We ran r2SCAN on interstitial vanadium diffusion in tetragonal MoSi2 (I4/mmm, no. 139) and found that its magnetic moment of V (at the transition state) is 0 μB, its relaxation volume (at the transition state) is 22.6 Å³, its shortest V-Si distance (at the transition state) is 2.06 Å and its shortest V-Mo distance (at the transition state) is 2.40 Å.